crystal, space group, method, formation energy [eV per atom]
Bi₁₆Ti₁₄RuWO₅₆, "C2, No. 5", DFT-r2SCAN, -2.3